Simulation summary

| Crystal | Case | Method | Remark | Perpendicular distance d of the centre of mass from the sheet's central plane [angstrom] | COM-to-defect-center distance projected onto the sheet plane [angstrom] | Angle between the line from the molecule's O to the mean of its H and the normal that points away from the sheet [degrees] | q_Bader(molecule) [e] | Minimum H(molecule)–C(membrane) separation [angstrom] | Minimum O(molecule)–C(membrane) separation [angstrom] |
|---|---|---|---|---|---|---|---|---|---|
| one H2O molecule on free-standing graphene with a trivacancy | at the bottom of the physisorption potential well | r2SCAN+rVV10 | the molecule can also react with the sheet | 2.62 | 0.10 | 115 | -0.01 | 2.51 | 3.08 |